When substitutional Ge on the C site in zinc-blende carborundum (300 K, defect conc. 1E20/cm3, q = +2, 2 unpaired e⁻, relaxation-time approx., excl. free-carrier scattering) is calculated with PBEsol (partly with r2SCAN force constants) + T-matrix and Boltzmann transport (remark: the same calculation in r2SCAN missed its lab check on dopants that give free carriers; the defect's scattering is probably a little low; leaves out scattering by the defect's spin or reorientation; may not be converged in the phonon mesh; rough, as its electronic state depends on the k-points), the phonon frequency (below which 50% of the heat is carried) is 1.9 THz and the phonon mean free path (below which 50% of the heat is carried) is 2100 nm.
When substitutional Gd on the Ga site in wurtzite gallium mononitride (uncharged defects at 1E20/cm3, 300 K, relaxation-time approx.) is calculated with PBEsol (partly with r2SCAN force constants) + T-matrix and Boltzmann transport (remark: the same calculation in r2SCAN missed its lab check; from a small supercell, whose images affect the defect strongly), the phonon frequency (below which 50% of the heat is carried) is 3.5 THz and the phonon mean free path (below which 50% of the heat is carried) is 140 nm.
We ran r2SCAN + T-matrix and Boltzmann transport on the Si interstitial in zinc-blende indium monophosphide [F-43m] (q = +2, defect density 1×10²⁰ cm⁻³, RTA at 300 K, without phonon-carrier scattering) (remark: this method missed its lab check on dopants that give free carriers; the defect's scattering is probably a little low) and found that its phonon frequency (below which 50% of the heat is carried) is 1.1 THz and its phonon mean free path (below which 50% of the heat is carried) is 670 nm.
When substitutional Zr on the Al site in corundum (aluminum(III) oxide) (q = +1, defect density 1×10²⁰ cm⁻³, RTA at 300 K, without phonon-carrier scattering) is calculated with PBEsol (partly with r2SCAN force constants) + T-matrix and Boltzmann transport (remark: the same calculation in r2SCAN missed its lab check on dopants that give free carriers; the defect's scattering is probably a little low), the phonon frequency (below which 50% of the heat is carried) is 4.8 THz and the phonon mean free path (below which 50% of the heat is carried) is 37 nm.
When P on N's site in β-Si3N4 [P63/m] (6h N site, charge +1, 1 unpaired electron, no free-carrier scattering, 1e20 defects/cm³, 300 K, relaxation-time approximation) is calculated with HSE06 (partly with r2SCAN force constants) + T-matrix and Boltzmann transport (remark: the same calculation in r2SCAN missed its lab check on dopants that give free carriers; the defect's scattering is probably a little low; leaves out scattering by the defect's spin or reorientation; this method makes the pure crystal's conductivity far too high), the phonon frequency (below which 50% of the heat is carried) is 4.2 THz and the phonon mean free path (below which 50% of the heat is carried) is 91 nm.
When the Zn interstitial in diamond (carbon) (uncharged defects at 1E20/cm3, 300 K, relaxation-time approx.) is calculated with HSE06 (partly with r2SCAN force constants) + T-matrix and Boltzmann transport (remark: the same calculation in r2SCAN missed its lab check; from a small supercell, whose images affect the defect strongly), the phonon frequency (below which 50% of the heat is carried) is 3.9 THz and the phonon mean free path (below which 50% of the heat is carried) is 1700 nm.
When corundum-type gallium sesquioxide (RTA solution of the Boltzmann transport equation at 300 K) is calculated with r2SCAN + Boltzmann transport (3- and 4-phonon and isotope scattering), the phonon frequency (below which 10% of the heat is carried) is 1.0 THz, the phonon frequency (below which 50% of the heat is carried) is 2.6 THz and the phonon frequency (below which 90% of the heat is carried) is 7.2 THz.
When substitutional Sn on the B site in cubic boron monoarsenide [F-43m] (q = +1, defect density 1×10²⁰ cm⁻³, RTA at 300 K, without phonon-carrier scattering) is calculated with HSE06 (partly with r2SCAN force constants) + T-matrix and Boltzmann transport (remark: the same calculation in r2SCAN missed its lab check on dopants that give free carriers; from a small supercell, whose images affect the defect strongly), the phonon frequency (below which 50% of the heat is carried) is 4.3 THz and the phonon mean free path (below which 50% of the heat is carried) is 210 nm.
We ran PBEsol (partly with r2SCAN force constants) + T-matrix and Boltzmann transport on interstitial V in diamond cubic Si [Fd-3m] (charge +2, 3 unpaired electrons, no free-carrier scattering, 1e20 defects/cm³, 300 K, relaxation-time approximation) (remark: the same calculation in r2SCAN missed its lab check on dopants that give free carriers; leaves out scattering by the defect's spin or reorientation) and found that its phonon frequency (below which 50% of the heat is carried) is 1.7 THz and its phonon mean free path (below which 50% of the heat is carried) is 1200 nm.
When substitutional Ce on the Mg site in MgO (magnesium monoxide) [Fm-3m] (q = +2, defect density 1×10²⁰ cm⁻³, RTA at 300 K, without phonon-carrier scattering) is calculated with HSE06 (partly with r2SCAN force constants) + T-matrix and Boltzmann transport (remark: the same calculation in r2SCAN missed its lab check on dopants that give free carriers; the defect's scattering is probably a little low), the phonon frequency (below which 50% of the heat is carried) is 6.2 THz and the phonon mean free path (below which 50% of the heat is carried) is 22 nm.
When substitutional Na on the Al site in wurtzite aluminium nitride (q = -2, defect density 1×10²⁰ cm⁻³, RTA at 300 K, without phonon-carrier scattering) is calculated with PBEsol (partly with r2SCAN force constants) + T-matrix and Boltzmann transport (remark: the same calculation in r2SCAN missed its lab check on dopants that give free carriers; the defect's scattering is probably a little low), the phonon frequency (below which 50% of the heat is carried) is 3.4 THz and the phonon mean free path (below which 50% of the heat is carried) is 480 nm.
When N on O's site in bixbyite In2O3 [Ia-3] (charge +3, 2 unpaired electrons, N relaxed off the site, no free-carrier scattering, 1e20 defects/cm³, 300 K, relaxation-time approximation) is calculated with PBEsol (partly with r2SCAN force constants) + T-matrix and Boltzmann transport (remark: the same calculation in r2SCAN missed its lab check on dopants that give free carriers; the defect's scattering is probably a little low; leaves out scattering by the defect's spin or reorientation; rough, as an atom is too loosely held to be harmonic), the phonon frequency (below which 50% of the heat is carried) is 1.6 THz and the phonon mean free path (below which 50% of the heat is carried) is 62 nm.
When substitutional La on the B site in c-boron nitride (uncharged defects at 1E20/cm3, 300 K, relaxation-time approx.) is calculated with r2SCAN + T-matrix and Boltzmann transport (remark: this method missed its lab check), the phonon frequency (below which 50% of the heat is carried) is 12 THz and the phonon mean free path (below which 50% of the heat is carried) is 75 nm.
We ran PBEsol (partly with r2SCAN force constants) + T-matrix and Boltzmann transport on substitutional Li on the In site in ZnInGaO4 (IGZO) [R3m] (modeled as ordered, q = -2 defects at 1E20/cm³, 300 K, single-mode relaxation-time approximation, no phonon scattering by electrons or holes) (remark: the same calculation in r2SCAN missed its lab check on dopants that give free carriers; the defect's scattering is probably a little low; the real, disordered material conducts heat much less well; rough, as an atom is too loosely held to be harmonic) and found that its phonon frequency (below which 50% of the heat is carried) is 1.4 THz and its phonon mean free path (below which 50% of the heat is carried) is 230 nm.
We ran HSE06 (partly with r2SCAN force constants) + T-matrix and Boltzmann transport on substitutional Cu on the Al site in zinc-blende aluminum monophosphide (q = -2, defect density 1×10²⁰ cm⁻³, RTA at 300 K, without phonon-carrier scattering) (remark: the same calculation in r2SCAN missed its lab check on dopants that give free carriers; the defect's scattering is probably a little low) and found that its phonon frequency (below which 50% of the heat is carried) is 2.2 THz and its phonon mean free path (below which 50% of the heat is carried) is 230 nm.
We ran PBEsol (partly with r2SCAN force constants) + T-matrix and Boltzmann transport on the Mg interstitial in c-boron monophosphide (q = +2, defect density 1×10²⁰ cm⁻³, RTA at 300 K, without phonon-carrier scattering) (remark: the same calculation in r2SCAN missed its lab check on dopants that give free carriers; from a small supercell, whose images affect the defect strongly) and found that its phonon frequency (below which 50% of the heat is carried) is 3.7 THz and its phonon mean free path (below which 50% of the heat is carried) is 880 nm.
When a substitutional Se atom in diamond-cubic germanium (uncharged defects at 1E20/cm3, 300 K, relaxation-time approx.) is calculated with HSE06 (partly with r2SCAN force constants) + T-matrix and Boltzmann transport (remark: the same calculation in r2SCAN missed its lab check; rough, as its electronic state depends on the k-points; the force constants are rough), the phonon frequency (below which 50% of the heat is carried) is 0.99 THz and the phonon mean free path (below which 50% of the heat is carried) is 770 nm.
We ran PBEsol (partly with r2SCAN force constants) + T-matrix and Boltzmann transport on substitutional H on the Sb site in cubic gallium(III) antimonide (charge state -2, off-site H (interstitial–vacancy-like), free-carrier scattering neglected, defect concentration 1×10²⁰ cm⁻³, 300 K, RTA) (remark: the same calculation in r2SCAN missed its lab check on dopants that give free carriers; the defect's scattering is probably a little low; from a small supercell, whose images affect the defect strongly; the host's gap nearly or wholly closes in this functional; rough, as an atom is too loosely held to be harmonic) and found that its phonon frequency (below which 50% of the heat is carried) is 1.0 THz and its phonon mean free path (below which 50% of the heat is carried) is 26 nm.
We ran PBEsol (partly with r2SCAN force constants) + T-matrix and Boltzmann transport on substitutional Ta on the Al site in zinc-blende aluminium arsenide (neutral defect with 2 unpaired electrons, concentration 1 × 10²⁰ cm⁻³, T = 300 K, RTA) (remark: the same calculation in r2SCAN missed its lab check; leaves out scattering by the defect's spin or reorientation) and found that its phonon frequency (below which 50% of the heat is carried) is 2.3 THz and its phonon mean free path (below which 50% of the heat is carried) is 100 nm.
We ran r2SCAN + T-matrix and Boltzmann transport on substitutional Zn on the Be site in wurtzite beryllium monoxide [P63mc] (uncharged defects at 1E20/cm3, 300 K, relaxation-time approx.) (remark: this method missed its lab check) and found that its phonon frequency (below which 50% of the heat is carried) is 11 THz and its phonon mean free path (below which 50% of the heat is carried) is 43 nm.
We ran r2SCAN + T-matrix and Boltzmann transport on a vacant Ga lattice site in zinc-blende gallium monoarsenide [F-43m] (q = -3, defect density 1×10²⁰ cm⁻³, RTA at 300 K, without phonon-carrier scattering) (remark: this method missed its lab check on dopants that give free carriers; the defect's scattering is probably a little low; the change in the bonds probably reaches beyond the atoms calculated; a lower structure may have been missed; this charge state may not be the stable one) and found that its phonon frequency (below which 50% of the heat is carried) is 1.3 THz and its phonon mean free path (below which 50% of the heat is carried) is 220 nm.
We ran HSE06 (partly with r2SCAN force constants) + T-matrix and Boltzmann transport on substitutional S on the As site in cubic indium monoarsenide [F-43m] (q = +1, defect density 1×10²⁰ cm⁻³, RTA at 300 K, without phonon-carrier scattering) (remark: the same calculation in r2SCAN missed its lab check on dopants that give free carriers; the defect's scattering is probably a little low) and found that its phonon frequency (below which 50% of the heat is carried) is 1.1 THz and its phonon mean free path (below which 50% of the heat is carried) is 440 nm.